Computed values

Task: estimate the RPBE on rescaled r2SCAN geometries result for an unsupported (110) film with a thickness of 0.21 nm, made of OsSi (space group Pm-3m) (1 atomic layer, 300 K, current along [1-10]) (remark: not checked against measurements).
Answer: ballistic-limit G/W 4.02 G₀/nm, Sharvin conductance per unit area 1.48 ×10¹⁵ S/m², area-normalized ballistic conductance relative to bulk 3.09, CRTA conductivity divided by the bulk value at identical τ 2.80 and percentage of ballistic conductance carried by majority-spin electrons 44 %

Q: What does PBEsol on rescaled r2SCAN geometries give for a free-standing 0.84 nm thick (100) film of ScAl (space group Pm-3m) (5 atomic layers, both faces Al-terminated, 300 K, current along [011]) (remark: not checked against measurements)?
A: The conductance per unit width in the ballistic limit (Fermi energy shifted by -0.2 eV) is 5.91 G₀/nm, the conductance per unit width in the ballistic limit (Fermi energy shifted by -0.1 eV) is 6.10 G₀/nm, the conductance per unit width in the ballistic limit (Fermi energy shifted by +0.1 eV) is 4.75 G₀/nm and the conductance per unit width in the ballistic limit (Fermi energy shifted by +0.2 eV) is 3.99 G₀/nm.

Task: estimate the PBEsol on rescaled r2SCAN geometries result for an unsupported (001) film with a thickness of 1.07 nm, made of TiSi2 (space group Fddd) (with a the shortest axis and c the longest, 5 atomic layers, with 5.1 Cl atoms/nm² adsorbed in an ordered layer on the top face, 300 K, current along [1-10]) (remark: not checked against measurements).
Answer: conductance per unit width in the ballistic limit (Fermi energy shifted by -0.2 eV) 5.98 G₀/nm, conductance per unit width in the ballistic limit (Fermi energy shifted by -0.1 eV) 4.90 G₀/nm, conductance per unit width in the ballistic limit (Fermi energy shifted by +0.1 eV) 4.73 G₀/nm and conductance per unit width in the ballistic limit (Fermi energy shifted by +0.2 eV) 5.73 G₀/nm

Task: estimate the r2SCAN result for an unsupported (110) film with a thickness of 1.46 nm, made of Al2Pt (space group Fm-3m) (7 atomic layers, 300 K, current along [001]) (remark: not checked against measurements).
Answer: conductance per unit width in the ballistic limit (Fermi energy shifted by -0.2 eV) 13.7 G₀/nm, conductance per unit width in the ballistic limit (Fermi energy shifted by -0.1 eV) 13.2 G₀/nm, conductance per unit width in the ballistic limit (Fermi energy shifted by +0.1 eV) 13.2 G₀/nm and conductance per unit width in the ballistic limit (Fermi energy shifted by +0.2 eV) 12.8 G₀/nm

Q: What does RPBE on rescaled r2SCAN geometries give for an unsupported (110) film with a thickness of 1.48 nm, made of AlOs (space group Pm-3m) (7 atomic layers, 300 K, current along [1-10]) (remark: not checked against measurements)?
A: The ballistic-limit G/W is 17.7 G₀/nm, the Sharvin conductance per unit area is 0.915 ×10¹⁵ S/m², the area-normalized ballistic conductance relative to bulk is 0.686 and the CRTA conductivity divided by the bulk value at identical τ is 0.510.

Task: estimate the r2SCAN result for an unsupported (10-10) film with a thickness of 0.37 nm, made of TaSi2 (space group P6222) (5 atomic layers, both faces Si-terminated and cut 0.66 Å above the next Si layer, 300 K, current along [0001]) (remark: not checked against measurements).
Answer: conductance per unit width in the ballistic limit (Fermi energy shifted by -0.2 eV) 1.72 G₀/nm, conductance per unit width in the ballistic limit (Fermi energy shifted by -0.1 eV) 1.64 G₀/nm, conductance per unit width in the ballistic limit (Fermi energy shifted by +0.1 eV) 2.07 G₀/nm and conductance per unit width in the ballistic limit (Fermi energy shifted by +0.2 eV) 2.24 G₀/nm

Task: estimate the RPBE on rescaled r2SCAN geometries result for an unsupported (110) film with a thickness of 2.94 nm, made of MoSi2 (space group I4/mmm) (13 atomic layers, with 5.6 O atoms/nm² adsorbed in an ordered layer on the top face, 300 K, current along [1-10]) (remark: not checked against measurements).
Answer: conductance per unit width in the ballistic limit (Fermi energy shifted by -0.2 eV) 6.37 G₀/nm, conductance per unit width in the ballistic limit (Fermi energy shifted by -0.1 eV) 5.27 G₀/nm, conductance per unit width in the ballistic limit (Fermi energy shifted by +0.1 eV) 8.57 G₀/nm and conductance per unit width in the ballistic limit (Fermi energy shifted by +0.2 eV) 8.38 G₀/nm

Q: What does r2SCAN give for an unsupported (112) film with a thickness of 0.41 nm, made of Pt2Si (space group I4/mmm) (2 atomic layers, 300 K, current along [1-10]) (remark: not checked against measurements)?
A: The ballistic-limit G/W is 3.41 G₀/nm, the Sharvin conductance per unit area is 0.648 ×10¹⁵ S/m², the area-normalized ballistic conductance relative to bulk is 1.20 and the CRTA conductivity divided by the bulk value at identical τ is 0.698.

Q: What does r2SCAN give for an unsupported (0001) film with a thickness of 2.99 nm, made of Al3Cu2 (space group P-3m1) (30 atomic layers, both faces Al-terminated and cut 0.95 Å above the next Cu layer, 300 K, current along [1-100]) (remark: not checked against measurements; magnetic here, unlike the bulk, perhaps spuriously; another spin state competes)?
A: The conductance per unit width in the ballistic limit (Fermi energy shifted by -0.2 eV) is 22.1 G₀/nm, the conductance per unit width in the ballistic limit (Fermi energy shifted by -0.1 eV) is 21.9 G₀/nm, the conductance per unit width in the ballistic limit (Fermi energy shifted by +0.1 eV) is 19.9 G₀/nm and the conductance per unit width in the ballistic limit (Fermi energy shifted by +0.2 eV) is 19.1 G₀/nm.

Task: estimate the PBEsol on rescaled r2SCAN geometries result for an unsupported (0001) film with a thickness of 1.12 nm, made of Re (space group P63/mmc) (5 atomic layers, 300 K, current along [1-100]) (remark: not checked against measurements).
Answer: conductance per unit width in the ballistic limit (Fermi energy shifted by -0.2 eV) 18.0 G₀/nm, conductance per unit width in the ballistic limit (Fermi energy shifted by -0.1 eV) 18.3 G₀/nm, conductance per unit width in the ballistic limit (Fermi energy shifted by +0.1 eV) 19.1 G₀/nm and conductance per unit width in the ballistic limit (Fermi energy shifted by +0.2 eV) 19.3 G₀/nm

Task: estimate the RPBE on rescaled r2SCAN geometries result for an unsupported (110) film with a thickness of 1.31 nm, made of Al3Ru2 (space group I4/mmm) (6 atomic layers, 300 K, current along [1-1-1]) (remark: not checked against measurements).
Answer: conductance per unit width in the ballistic limit (Fermi energy shifted by -0.2 eV) 5.79 G₀/nm, conductance per unit width in the ballistic limit (Fermi energy shifted by -0.1 eV) 5.85 G₀/nm, conductance per unit width in the ballistic limit (Fermi energy shifted by +0.1 eV) 6.38 G₀/nm and conductance per unit width in the ballistic limit (Fermi energy shifted by +0.2 eV) 5.32 G₀/nm

Task: estimate the PBEsol + non-self-consistent spin-orbit coupling on rescaled r2SCAN geometries result for an unsupported (110) film with a thickness of 1.16 nm, made of Ta2Si (space group I4/mcm) (11 atomic layers, both faces Ta-terminated and cut 0.75 Å above the next Si layer, 300 K, current along [1-1-1]) (remark: not checked against measurements).
Answer: conductance per unit width in the ballistic limit (Fermi energy shifted by -0.2 eV) 6.76 G₀/nm, conductance per unit width in the ballistic limit (Fermi energy shifted by -0.1 eV) 8.51 G₀/nm, conductance per unit width in the ballistic limit (Fermi energy shifted by +0.1 eV) 6.76 G₀/nm and conductance per unit width in the ballistic limit (Fermi energy shifted by +0.2 eV) 5.84 G₀/nm

Q: What does PBEsol on rescaled r2SCAN geometries give for an unsupported (101) film with a thickness of 0.67 nm, made of Al3Os2 (space group I4/mmm) (11 atomic layers, both faces Al-terminated and cut 0.59 Å above the next Al layer, 300 K, current along [1-1-1]) (remark: not checked against measurements)?
A: The ballistic-limit G/W is 3.89 G₀/nm, the Sharvin conductance per unit area is 0.452 ×10¹⁵ S/m², the area-normalized ballistic conductance relative to bulk is 1.46 and the CRTA conductivity divided by the bulk value at identical τ is 1.35.

Task: estimate the PBEsol on rescaled r2SCAN geometries result for an unsupported (11-20) film with a thickness of 0.65 nm, made of MoP (space group P-6m2) (4 atomic layers, with 5.6 O atoms/nm² adsorbed in an ordered layer on the top face, 300 K, current along [1-100]) (remark: not checked against measurements; a lower magnetic state may have been missed; functionals differ widely on its moments).
Answer: ballistic-limit G/W 1.80 G₀/nm, Sharvin conductance per unit area 0.216 ×10¹⁵ S/m², area-normalized ballistic conductance relative to bulk 0.349, CRTA conductivity divided by the bulk value at identical τ 0.0928 and fraction of the adsorbate-free film's ballistic conductance along the same lattice direction 0.557

Task: estimate the r2SCAN result for an unsupported (10-10) film with a thickness of 1.8 nm, made of Al3Ni2 (space group P-3m1) (16 atomic layers, both faces Al-terminated, 300 K, current along [1-210]) (remark: not checked against measurements).
Answer: conductance per unit width in the ballistic limit (Fermi energy shifted by -0.2 eV) 11.9 G₀/nm, conductance per unit width in the ballistic limit (Fermi energy shifted by -0.1 eV) 10.9 G₀/nm, conductance per unit width in the ballistic limit (Fermi energy shifted by +0.1 eV) 11.8 G₀/nm and conductance per unit width in the ballistic limit (Fermi energy shifted by +0.2 eV) 11.4 G₀/nm

Task: estimate the PBEsol + non-self-consistent spin-orbit coupling on rescaled r2SCAN geometries result for an unsupported (100) film with a thickness of 0.67 nm, made of NbP (space group I41md) (4 atomic layers, with 2.6 F atoms/nm² adsorbed in an ordered layer on the top face, 300 K, current along [001]) (remark: not checked against measurements).
Answer: conductance per unit width in the ballistic limit (Fermi energy shifted by -0.2 eV) 1.18 G₀/nm, conductance per unit width in the ballistic limit (Fermi energy shifted by -0.1 eV) 1.80 G₀/nm, conductance per unit width in the ballistic limit (Fermi energy shifted by +0.1 eV) 2.11 G₀/nm and conductance per unit width in the ballistic limit (Fermi energy shifted by +0.2 eV) 1.71 G₀/nm

Q: What does r2SCAN give for an unsupported (100) film with a thickness of 0.73 nm, made of AlPt (space group P213) (6 atomic layers, both faces Al/Pt-terminated and cut 0.92 Å above the next Al/Pt layer, with 4.2 O atoms/nm² adsorbed in an ordered layer on the top face, 300 K, current along the less conductive in-plane <100> axis) (remark: not checked against measurements)?
A: The conductance per unit width in the ballistic limit (Fermi energy shifted by -0.2 eV) is 3.13 G₀/nm, the conductance per unit width in the ballistic limit (Fermi energy shifted by -0.1 eV) is 2.79 G₀/nm, the conductance per unit width in the ballistic limit (Fermi energy shifted by +0.1 eV) is 2.38 G₀/nm and the conductance per unit width in the ballistic limit (Fermi energy shifted by +0.2 eV) is 1.88 G₀/nm.

Q: What does r2SCAN give for an unsupported (100) film with a thickness of 0.67 nm, made of TaC (space group Fm-3m) (3 atomic layers, 300 K, current along [011]) (remark: not checked against measurements)?
A: The conductance per unit width in the ballistic limit (Fermi energy shifted by -0.2 eV) is 8.02 G₀/nm, the conductance per unit width in the ballistic limit (Fermi energy shifted by -0.1 eV) is 8.34 G₀/nm, the conductance per unit width in the ballistic limit (Fermi energy shifted by +0.1 eV) is 8.84 G₀/nm and the conductance per unit width in the ballistic limit (Fermi energy shifted by +0.2 eV) is 9.05 G₀/nm.

Task: estimate the PBEsol on rescaled r2SCAN geometries result for an unsupported (111) film with a thickness of 3.07 nm, made of ScAl3 (space group Pm-3m) (13 atomic layers, with 3.5 O atoms/nm² adsorbed in an ordered layer on the top face, 300 K, current along [10-1]) (remark: not checked against measurements).
Answer: ballistic-limit G/W 14.5 G₀/nm, Sharvin conductance per unit area 0.368 ×10¹⁵ S/m², area-normalized ballistic conductance relative to bulk 0.639, CRTA conductivity divided by the bulk value at identical τ 0.426 and fraction of the adsorbate-free film's ballistic conductance along the same lattice direction 0.966

Task: estimate the RPBE on rescaled r2SCAN geometries result for an unsupported (0001) film with a thickness of 0.72 nm, made of TaN (space group P-6m2) (5 atomic layers, both faces Ta-terminated, with 6.7 H atoms/nm² adsorbed in an ordered layer on the top face, 300 K, current along [11-20]) (remark: not checked against measurements; functionals differ widely on its moments).
Answer: ballistic-limit G/W 4.63 G₀/nm, Sharvin conductance per unit area 0.492 ×10¹⁵ S/m², area-normalized ballistic conductance relative to bulk 11.9, CRTA conductivity divided by the bulk value at identical τ 10.1 and fraction of the adsorbate-free film's ballistic conductance along the same lattice direction 0.565

Q: What does PBEsol + non-self-consistent spin-orbit coupling on rescaled r2SCAN geometries give for an unsupported (110) film with a thickness of 1.14 nm, made of WSi2 (space group I4/mmm) (5 atomic layers, with 5.6 N atoms/nm² adsorbed in an ordered layer on the top face, 300 K, current along [1-1-1]) (remark: not checked against measurements)?
A: The conductance per unit width in the ballistic limit (Fermi energy shifted by -0.2 eV) is 6.91 G₀/nm, the conductance per unit width in the ballistic limit (Fermi energy shifted by -0.1 eV) is 6.22 G₀/nm, the conductance per unit width in the ballistic limit (Fermi energy shifted by +0.1 eV) is 6.16 G₀/nm and the conductance per unit width in the ballistic limit (Fermi energy shifted by +0.2 eV) is 4.75 G₀/nm.

Q: What does PBEsol + non-self-consistent spin-orbit coupling on rescaled r2SCAN geometries give for an unsupported (001) film with a thickness of 0.57 nm, made of TaP (space group I41md) (4 atomic layers, unlike faces with the top one Ta-terminated, with 9 F atoms/nm² adsorbed in an ordered layer on the top face, 300 K, current along the less conductive in-plane <100> axis) (remark: not checked against measurements)?
A: The ballistic-limit G/W is 2.65 G₀/nm, the Sharvin conductance per unit area is 0.362 ×10¹⁵ S/m², the area-normalized ballistic conductance relative to bulk is 10.1 and the CRTA conductivity divided by the bulk value at identical τ is 6.60.

Q: What does RPBE on rescaled r2SCAN geometries give for an unsupported (100) film with a thickness of 2.98 nm, made of ZrN (space group Fm-3m) (13 atomic layers, 300 K, current along [011]) (remark: not checked against measurements)?
A: The ballistic-limit G/W is 39.2 G₀/nm, the Sharvin conductance per unit area is 1.01 ×10¹⁵ S/m², the area-normalized ballistic conductance relative to bulk is 0.911 and the CRTA conductivity divided by the bulk value at identical τ is 0.838.